[DFT (r2SCAN)] substitutional Ni at the Σ5(310)[001] symmetric tilt grain boundary in fcc Cu, nickel at an areal density of one atom per 0.20 nm² of interface, tensile loading normal to the interface at 0 K, no transverse strain allowed, 40-site bicrystal with a minimum width of 3.6 Å and interfaces 12 Å apart (remark: not checked against measurements; the boundary hardly binds this guest, so it's unlikely to reach this coverage; usually a few % past an instability): highest normal stress reached in ideal tensile deformation = 16.6 GPa